Computed values

r2SCAN+rVV10 gives Y-doped m-Hf0.5Zr0.5O2 (P21/c), 6.25 cat% Y, with 1.56% compensating O vacancies (stress-free, one quasi-random Hf15Zr15Y2O63 cell) (remark: not checked against measurements) a mean high-frequency relative permittivity of 4.64.

DFT-HSE06 gives t-Hf0.75Zr0.25O2:Ba (P42/nmc) with 3.12% Ba on the cation sublattice and 1.56% charge-compensating V_O on the O sublattice (stress-free, one quasi-random Hf23Zr8BaO63 cell) (remark: not checked against measurements; the tetragonal cell is distorted, and is tetragonal only on average) a mean high-frequency relative permittivity of 4.50.

r2SCAN+rVV10 gives ZrO2 in the monoclinic P21/c structure, cation sublattice 12.5% occupied by Ta and 3.12% vacant to compensate the dopant charge (stress-free, one quasi-random Zr27Ta4O64 cell) (remark: not checked against measurements) a mean high-frequency relative permittivity of 4.93.

DFT (LDA) predicts that t-Hf0.75Zr0.25O2:La (P42/nmc) with 6.25% La on the cation sublattice and 1.56% charge-compensating V_O on the O sublattice (stress-free, one quasi-random Hf23Zr7La2O63 cell) (remark: not checked against measurements; the tetragonal cell is distorted, and is tetragonal only on average; the cell is held, and may deform if free) has a mean high-frequency relative permittivity of 5.24.

DFT (LDA) predicts that ZrO2 in the tetragonal P42/nmc phase with 6.25% yttrium and 6.25% tantalum substitution on the cation sublattice (clamped to the polar phase's (001) plane at 0% biaxial strain, in its own lowest orientation, one quasi-random Zr28Y2Ta2O64 cell) (remark: not checked against measurements) has a mean high-frequency relative permittivity of 5.51.

DFT-HSE06 predicts that polar orthorhombic (Pca21) ZrO2 with Gd on 12.5% of the cation sites and compensating vacancies on 3.12% of the O sites (stress-free, one quasi-random Zr28Gd4O62 cell) (remark: not checked against measurements; a more distorted form of the stress-free polar phase is lower) has a mean high-frequency relative permittivity of 4.52.

DFT (LDA) gives tetragonal P42/nmc HfO2 containing 50 substitutional Zr atoms per 100 cation sites (dopants successively filling adjacent cation sheets normal to the polar phase's [100] direction) (stress-free, Hf16Zr16O64 cell) (remark: not checked against measurements) a mean high-frequency relative permittivity of 5.41.

DFT (LDA) gives tetragonal (P42/nmc) ZrO2 with La on 3.12% of the cation sites and F on 1.56% of the anion sites (stress-free, one quasi-random Zr31LaO63F cell) (remark: not checked against measurements) a mean high-frequency relative permittivity of 5.54.